Calculated properties

Crystal & Functional & Energy of the quartet relative to the doublet [kJ/mol] \\
\hline
gaseous Co(EtCp)2 & r2SCAN-D4//ωB97X-D3(BJ) & 60.4 \\